crystal	space group	method	shear modulus G [GPa]	E [GPa]
rhombohedral Cu2Ni15La2	R-3m, no. 166	r²SCAN	68	178
Ca3Ni4Ge4	Immm	r²SCAN	52	132
triclinic Ga3ZnON3	P1, no. 1	r2SCAN+rVV10	91	234
triclinic ReCd16Si15N32	P1, no. 1	r²SCAN	85	221
ZnFeGaO4	Imma	r²SCAN	78	206
cubic Ni6Sc3Ge2	Im-3m, no. 229	r²SCAN	75	192
Fe2Co2Ge	R-3m	r²SCAN	89	229
Mo8Cr	I4/mmm	r²SCAN	124	318